When the reaction Ru(C2H5)Cp(CO)2* → Ru(cyclo[CCHCHCHCH])(C2H5)(CO)2* + H* on Ru(10-15) is calculated with RPBE//rev-vdW-DF2, the reaction barrier measured from the adsorbed reactant is 0.38 eV and the E_TS − E(gas-phase reactant) is -0.31 eV.